At the PET-OMat-S (machine-learned potential) level, a V_Cu (q = 0) center in CuNiY₂C (P4/mmm) (30 atoms per supercell, pure elements as reference) shows a defect formation energy of 0.4 eV.